Computed values

L12 scandium trialuminide (space group Pm-3m) by HSE06+SOC => undoped carriers of each sign (300 K) 6e+21 per cm³, undoped carriers of each sign (600 K) 6e+21 per cm³, undoped carriers of each sign (900 K) 6e+21 per cm³
AgInTeSe (space group Cc) by r2SCAN+SOC (remark: The undoped crystal's own electrons and holes change the coefficient by 10 μV/K or more up to 10¹⁸ per cm³ at 600 K and up to 10¹⁹ at 900 K, and the second set's often at heavier doping and lower temperature too. Those values, of which some even have their sign reversed, hang on the gap, and on giving electrons and holes the same relaxation time. r2SCAN usually makes a gap too narrow. HSE06 gives these bands a gap of 0.81 eV) => undoped carriers of each sign (300 K) 1.2e+15 per cm³, undoped carriers of each sign (600 K) 1.9e+17 per cm³, undoped carriers of each sign (900 K) 1.5e+18 per cm³
LiSr2Si3 (space group Fddd) by r2SCAN+SOC (remark: The undoped crystal's own electrons and holes change the coefficient by 10 μV/K or more up to 10²⁰ per cm³ at 300 K, up to 10²⁰ at 600 K and up to 10²¹ at 900 K, and the second set's often at heavier doping and lower temperature too. Those values, of which some even have their sign reversed, hang on the gap, and on giving electrons and holes the same relaxation time. r2SCAN usually makes a gap too narrow. HSE06 gives these bands no gap) => undoped carriers of each sign (300 K) 3.7e+19 per cm³, undoped carriers of each sign (600 K) 1.3e+20 per cm³, undoped carriers of each sign (900 K) 2.6e+20 per cm³
Ag2Sc2HfS6 (space group P-31m) by HSE06+SOC => undoped carriers of each sign (900 K) 2.1e+15 per cm³
La4N2Se2S (space group C2/m) by HSE06+SOC => undoped carriers of each sign (900 K) 6.3e+15 per cm³
SrIr2B2 (space group Fddd) by HSE06+SOC => undoped carriers of each sign (300 K) 6.9e+20 per cm³, undoped carriers of each sign (600 K) 7.2e+20 per cm³, undoped carriers of each sign (900 K) 7.9e+20 per cm³
silver(I) phosphate (space group P-43n) by HSE06+SOC => undoped carriers of each sign (900 K) 2.3e+15 per cm³
TiPtSi (space group Pnma) by r2SCAN+SOC (remark: The undoped crystal's own electrons and holes change the coefficient by 10 μV/K or more up to 10²¹ per cm³ at 300 K, up to 10²¹ at 600 K and up to 10²¹ at 900 K, and the second set's often at heavier doping and lower temperature too. Those values hang on the overlap, and on giving electrons and holes the same relaxation time. HSE06 gives these bands no gap) => undoped carriers of each sign (300 K) 2e+20 per cm³, undoped carriers of each sign (600 K) 4e+20 per cm³, undoped carriers of each sign (900 K) 7.3e+20 per cm³
PdSb2S4 (space group P2_1/c) by HSE06+SOC => undoped carriers of each sign (900 K) 2.7e+16 per cm³
Ba3SiO (space group Imma) by r2SCAN+SOC (remark: The undoped crystal's own electrons and holes change the coefficient by 10 μV/K or more up to 10¹⁸ per cm³ at 300 K, up to 10¹⁹ at 600 K and up to 10²⁰ at 900 K, and the second set's often at heavier doping and lower temperature too. Those values hang on the gap, and on giving electrons and holes the same relaxation time. r2SCAN usually makes a gap too narrow. HSE06 gives these bands a gap of 0.34 eV) => undoped carriers of each sign (300 K) 1.2e+17 per cm³, undoped carriers of each sign (600 K) 3.9e+18 per cm³, undoped carriers of each sign (900 K) 1.9e+19 per cm³
BaNi2S4 (space group P21/m) by HSE06+SOC => undoped carriers of each sign (900 K) 1.7e+15 per cm³
monoclinic RhBi2 by r2SCAN+SOC (remark: The undoped crystal's own electrons and holes change the coefficient by 10 μV/K or more up to 10²⁰ per cm³ at 300 K, up to 10²¹ at 600 K and up to 10²¹ at 900 K, and the second set's often at heavier doping and lower temperature too. Those values, of which some even have their sign reversed, hang on the overlap, and on giving electrons and holes the same relaxation time. HSE06 gives these bands no gap) => undoped carriers of each sign (300 K) 1.1e+20 per cm³, undoped carriers of each sign (600 K) 2.1e+20 per cm³, undoped carriers of each sign (900 K) 3.9e+20 per cm³
Sr5Bi2O2 (space group P4/mmm) by HSE06+SOC => undoped carriers of each sign (300 K) 1.5e+13 per cm³, undoped carriers of each sign (600 K) 2.3e+16 per cm³, undoped carriers of each sign (900 K) 3.9e+17 per cm³
Ba2Sr2Bi2S (space group I4/mmm) by HSE06+SOC => undoped carriers of each sign (300 K) 6.3e+13 per cm³, undoped carriers of each sign (600 K) 7.2e+16 per cm³, undoped carriers of each sign (900 K) 1.1e+18 per cm³
rock-salt calcium polonide by r2SCAN+SOC (remark: The undoped crystal's own electrons and holes change the coefficient by 10 μV/K or more up to 10¹⁸ per cm³ at 900 K, and the second set's often at heavier doping and lower temperature too. Those values hang on the gap, and on giving electrons and holes the same relaxation time. r2SCAN usually makes a gap too narrow. HSE06 gives these bands a gap of 1.21 eV) => undoped carriers of each sign (600 K) 3.6e+15 per cm³, undoped carriers of each sign (900 K) 1.6e+17 per cm³
HoIrSi3 (space group I4mm) by HSE06 => undoped carriers of each sign (300 K) 3.5e+21 per cm³, undoped carriers of each sign (600 K) 3.5e+21 per cm³, undoped carriers of each sign (900 K) 3.5e+21 per cm³
ordered AgIn0.5Ga0.5Te2 (space group I-42m) by r2SCAN+SOC (remark: The undoped crystal's own electrons and holes change the coefficient by 10 μV/K or more up to 10¹⁸ per cm³ at 300 K, up to 10¹⁹ at 600 K and up to 10²⁰ at 900 K, and the second set's often at heavier doping and lower temperature too. Those values, of which some even have their sign reversed, hang on the gap, and on giving electrons and holes the same relaxation time. r2SCAN usually makes a gap too narrow. HSE06 gives these bands a gap of 0.43 eV) => undoped carriers of each sign (300 K) 2.5e+17 per cm³, undoped carriers of each sign (600 K) 2.5e+18 per cm³, undoped carriers of each sign (900 K) 9.9e+18 per cm³
ZnSiSb2 (space group I-42d) by HSE06+SOC => undoped carriers of each sign (600 K) 1.8e+15 per cm³, undoped carriers of each sign (900 K) 1.1e+17 per cm³
ZrS3 (space group P21/m) by r2SCAN+SOC => undoped carriers of each sign (900 K) 3.4e+16 per cm³
Ca3Ga2P4 (space group C2/c) by r2SCAN+SOC => undoped carriers of each sign (900 K) 3.3e+16 per cm³
Cu2O (space group Imma) by HSE06+SOC => undoped carriers of each sign (600 K) 1.9e+16 per cm³, undoped carriers of each sign (900 K) 5.1e+17 per cm³
YRhGe2 (space group Immm) by r2SCAN+SOC (remark: The undoped crystal's own electrons and holes change the coefficient by 10 μV/K or more up to 10²¹ per cm³ at 300 K, up to 10²¹ at 600 K and up to 10²¹ at 900 K, and the second set's often at heavier doping and lower temperature too. Those values, of which some even have their sign reversed, hang on the overlap, and on giving electrons and holes the same relaxation time) => undoped carriers of each sign (300 K) 4.9e+21 per cm³, undoped carriers of each sign (600 K) 4.9e+21 per cm³, undoped carriers of each sign (900 K) 4.9e+21 per cm³
perovskite strontium tantalum oxynitride (space group I4/mcm) by HSE06+SOC => undoped carriers of each sign (900 K) 6.2e+14 per cm³
P2TeSe6 (space group R3) by HSE06+SOC => undoped carriers of each sign (900 K) 2.6e+16 per cm³
hexagonal terbium(III) hydride by r2SCAN+SOC (remark: The undoped crystal's own electrons and holes change the coefficient by 10 μV/K or more up to 10¹⁹ per cm³ at 300 K, up to 10¹⁹ at 600 K and up to 10²⁰ at 900 K, and the second set's often at heavier doping and lower temperature too. Those values hang on the gap, and on giving electrons and holes the same relaxation time. r2SCAN can close a real gap. In the DFT code and without spin-orbit coupling, HSE06 gives these bands a gap of 0.27 eV) => undoped carriers of each sign (300 K) 4.5e+18 per cm³, undoped carriers of each sign (600 K) 1.3e+19 per cm³, undoped carriers of each sign (900 K) 2.5e+19 per cm³
La3Au3Sb4 (space group I-43d) by HSE06+SOC => undoped carriers of each sign (600 K) 4.8e+16 per cm³, undoped carriers of each sign (900 K) 1.2e+18 per cm³
ordered GaSb0.25As0.75 (space group P-43m) by HSE06+SOC => undoped carriers of each sign (600 K) 8.5e+15 per cm³, undoped carriers of each sign (900 K) 1.7e+17 per cm³
molybdenum sulfoselenide (space group P-6m2) by HSE06+SOC => undoped carriers of each sign (600 K) 1.1e+16 per cm³, undoped carriers of each sign (900 K) 4.3e+17 per cm³
Sb2Te2S (space group R-3m) by r2SCAN+SOC (remark: The undoped crystal's own electrons and holes change the coefficient by 10 μV/K or more up to 10¹⁸ per cm³ at 300 K, up to 10¹⁹ at 600 K and up to 10¹⁹ at 900 K, and the second set's often at heavier doping and lower temperature too. Those values hang on the gap, and on giving electrons and holes the same relaxation time. r2SCAN usually makes a gap too narrow. HSE06 gives these bands a gap of 0.15 eV) => undoped carriers of each sign (300 K) 1.4e+17 per cm³, undoped carriers of each sign (600 K) 1.4e+18 per cm³, undoped carriers of each sign (900 K) 6.6e+18 per cm³
DyMgIn (space group P-62m) by HSE06 => undoped carriers of each sign (300 K) 3.4e+20 per cm³, undoped carriers of each sign (600 K) 3.6e+20 per cm³, undoped carriers of each sign (900 K) 4.2e+20 per cm³
RuSe2 (space group Pa-3) by HSE06+SOC => undoped carriers of each sign (900 K) 1.2e+17 per cm³
NaAlSi (space group P4/nmm) by r2SCAN+SOC (remark: The undoped crystal's own electrons and holes change the coefficient by 10 μV/K or more up to 10²¹ per cm³ at 300 K, up to 10²¹ at 600 K and up to 10²¹ at 900 K, and the second set's often at heavier doping and lower temperature too. Those values hang on the overlap, and on giving electrons and holes the same relaxation time. r2SCAN can close a real gap. HSE06 gives these bands no gap) => undoped carriers of each sign (300 K) 2.2e+20 per cm³, undoped carriers of each sign (600 K) 2.7e+20 per cm³, undoped carriers of each sign (900 K) 3.3e+20 per cm³